Computed values

| Formula | Symmetry | System | Method | Remark | Result |
|---|---|---|---|---|---|
| La₃Mg₄Y | P4/mmm | fixed Sr₃Mg₄Y cell | DFT-PBEsol | - | density of states within about 0.2 eV of the Fermi level 1.232 states/eV per atom; shear modulus (Hill average) 16.91 GPa; Young's modulus (Hill average) 41.02 GPa; elastic constant C11 33.31 GPa; elastic constant C12 19.98 GPa; elastic constant C13 18.93 GPa |
| NiCuCl6 | R-3 | - | TPSS | - | density of states within about 0.2 eV of the Fermi level 1.002 states/eV per atom |
| Ta3Pt | Cmmm | at 8 GPa | sX-LDA | - | density of states within about 0.2 eV of the Fermi level 0.725 states/eV per atom; mean Fermi velocity 5.186 10⁵ m/s |
| Cs₃ReH₆ | Fm3̄m | - | PBEsol+SOC | - | density of states within about 0.2 eV of the Fermi level 0.460 states/eV per atom; largest spin moment on one atom 1.673 μB; largest orbital moment on one atom, in size 0.478 μB |
| NbCr3Al2C2 | P3m1 | - | DFT-r2SCAN | - | density of states within about 0.2 eV of the Fermi level 0.641 states/eV per atom; shear modulus (Hill average) 137.2 GPa; Young's modulus (Hill average) 333.3 GPa; elastic constant C11 368.8 GPa; elastic constant C12 93.76 GPa; elastic constant C13 119.8 GPa |
| InGa₂B₂Bi₅ | R3m | (0001) in-plane biaxial strain of +2.4% | vdW-DF | - | density of states within about 0.2 eV of the Fermi level 0.189 states/eV per atom |
| Nb₂CSe₂ | R3̄m | - | MN12-L | - | density of states within about 0.2 eV of the Fermi level 0.206 states/eV per atom |
| ScZr₄In | Cmmm | - | r2SCAN+SOC | - | density of states within about 0.2 eV of the Fermi level 1.060 states/eV per atom |
| tetragonal SrCuO₂ | - | - | DFT-PBEsol | - | density of states within about 0.2 eV of the Fermi level 0.180 states/eV per atom; mean Fermi velocity 6.697 10⁵ m/s; shear modulus (Hill average) 69.97 GPa; Young's modulus (Hill average) 176.4 GPa; elastic constant C11 270.1 GPa; elastic constant C12 131.3 GPa |
| Ni₂Al₃ | I4/mmm | uniaxial strain ε = +2.4% along [100] | DFT-HSE06 | - | density of states within about 0.2 eV of the Fermi level 0.188 states/eV per atom |
| CuNbS₃ | P2₁/m | - | rev-vdW-DF2 | - | density of states within about 0.2 eV of the Fermi level 0.191 states/eV per atom |
| Hf₄Ru₅Zn | P4/mmm | - | DFT-r2SCAN | - | density of states within about 0.2 eV of the Fermi level 0.329 states/eV per atom; shear modulus (Hill average) 104.7 GPa; Young's modulus (Hill average) 268.8 GPa; elastic constant C11 381.7 GPa; elastic constant C12 126.1 GPa; elastic constant C13 114.2 GPa |
| UCo₂In | Fm3̄m | - | MS0 | doubtful | density of states within about 0.2 eV of the Fermi level 1.277 states/eV per atom; mean Fermi velocity 1.914 10⁵ m/s; spin polarisation near the Fermi level -58.55 %; largest spin moment on one atom 1.851 μB |
| Lu₂AsSb | R3̄m | - | GAM | - | density of states within about 0.2 eV of the Fermi level 0.178 states/eV per atom; mean Fermi velocity 6.985 10⁵ m/s |
| Nb₂Ni | Fmmm | - | DFT-r2SCAN | - | density of states within about 0.2 eV of the Fermi level 0.785 states/eV per atom; mean Fermi velocity 4.465 10⁵ m/s; shear modulus (Hill average) 64.12 GPa; Young's modulus (Hill average) 173.0 GPa; Poisson's ratio (Hill average) 0.349; longitudinal speed of sound in a polycrystal 5.610 km/s |
| Nb₂RuCo₃ | R3̄m | (0001) in-plane biaxial strain of +3% | WC | - | density of states within about 0.2 eV of the Fermi level 1.639 states/eV per atom |
| NiAu₂CuSn₄ | C2/m | - | DFT-HSE06 | - | density of states within about 0.2 eV of the Fermi level 0.276 states/eV per atom |
| AgAl₄ | R3̄m | uniaxial strain ε = -3.6% along [11̄00] | DFT-HSE06 | - | density of states within about 0.2 eV of the Fermi level 0.260 states/eV per atom; energy relative to the unstrained cell 9.578 meV/atom; uniaxial stress, positive in tension -5.362 GPa |
| BaMg₂LaFe | P4/mmm | (001) in-plane biaxial strain of -2% | TM | - | density of states within about 0.2 eV of the Fermi level 0.885 states/eV per atom; energy relative to the unstrained cell 4.940 meV/atom; mean in-plane stress, positive in tension -1.538 GPa |
| AgSe | I4/m | uniaxial strain ε = +1.2% along [001] | TASK | - | density of states within about 0.2 eV of the Fermi level 0.320 states/eV per atom |
| ZrNbSi₂Bi₂ | P4mm | - | MS-PBEl | - | density of states within about 0.2 eV of the Fermi level 0.296 states/eV per atom |
| LaAgPb | P63mc | - | DFT-r2SCAN | - | density of states within about 0.2 eV of the Fermi level 0.170 states/eV per atom; shear modulus (Hill average) 34.70 GPa; Young's modulus (Hill average) 87.86 GPa; elastic constant C11 117.1 GPa; elastic constant C12 55.15 GPa; elastic constant C13 37.40 GPa |
| Y2OsPt3Si4 | P-4m2 | +1.2% biaxial strain in the (001) plane | vdW-DF | - | density of states within about 0.2 eV of the Fermi level 0.310 states/eV per atom |
| Hf2WRu3Si3 | Amm2 | - | DFT-r2SCAN | - | density of states within about 0.2 eV of the Fermi level 0.543 states/eV per atom |
| L12 HfIr₃ | - | - | r2SCAN+SOC | - | density of states within about 0.2 eV of the Fermi level 0.664 states/eV per atom |
| Pb₂H₃Br | P3̄m1 | - | DFT-PBEsol | - | density of states within about 0.2 eV of the Fermi level 0.058 states/eV per atom |
| A15 V3Pd | Pm-3n | +3.38% shear strain between [001] and [110] | AM05 | - | density of states within about 0.2 eV of the Fermi level 1.618 states/eV per atom |
| CoAgSn6 | R-3 | - | optPBE-vdW | - | density of states within about 0.2 eV of the Fermi level 0.518 states/eV per atom |
| LaCr₂Si₂ | I4/mmm | uniaxial strain ε = +1.6% along [110] | DFT-r2SCAN | - | density of states within about 0.2 eV of the Fermi level 0.461 states/eV per atom; largest spin moment on one atom 3.486 μB; energy relative to the unstrained cell 2.242 meV/atom; uniaxial stress, positive in tension 2.370 GPa |
| Sr3In2Ge4 | C2/m | - | DFT-r2SCAN | - | density of states within about 0.2 eV of the Fermi level 0.080 states/eV per atom |
| ZrTiSe₃Te | Cm | (100) in-plane biaxial strain of -3% | r2SCAN+rVV10 | - | density of states within about 0.2 eV of the Fermi level 0.217 states/eV per atom; energy relative to the unstrained cell 18.14 meV/atom; mean in-plane stress, positive in tension -3.814 GPa |
| MgLa₃O | Pm3̄m | uniaxial strain ε = -2% along [001] | DFT-r2SCAN | - | density of states within about 0.2 eV of the Fermi level 0.720 states/eV per atom; energy relative to the unstrained cell 3.100 meV/atom; uniaxial stress, positive in tension -1.816 GPa |